formula, symmetry, theory, calculated band gap with spin-orbit coupling [eV]
orthorhombic IrVTi₂, "Ama2, no. 40", r2SCAN meta-GGA, 0.00